{"compound": "Cu₁₃Mg₃Co₄Pt₃Rh₃O₂₆", "space_group": "R3", "method": "r2SCAN+U", "B_0 [GPa]": 169}
{"compound": "intermetallic ScHfOsIr", "space_group": "F-43m", "method": "r²SCAN", "B_0 [GPa]": 208}
{"compound": "intermetallic Rh₃PbSn₂", "space_group": "P-62m", "method": "r²SCAN", "B_0 [GPa]": 140}
{"compound": "Os₄Al₄Ge₃ (osmium aluminum germanide)", "space_group": "P-4c2", "method": "r²SCAN", "B_0 [GPa]": 201}